First-principles data

Formula  Symmetry  System  Theory  Remark  Surface energy [J/m2]
Pd3S  Cmcm  (112) facet  r2SCAN  -  1.02
Cd4Te3S  R3m  (11-20) facet  r2SCAN  -  0.24
chalcopyrite ZnSiSb2  -  (100) facet  r2SCAN  -  0.63
BaYAlTiO6  Pc  (20-1) facet  r2SCAN  perhaps lowered by a distortion  1.28
Nb5C4N  I4/m  (310) surface  r2SCAN  -  1.53
Ca3SnS4  Pm-3m  (100) facet  r2SCAN  -  0.42
WMoO6  P21/c  (001) surface  r2SCAN+U  -  0.35
PF3  Pnma  (043) surface  r2SCAN+rVV10  -  0.08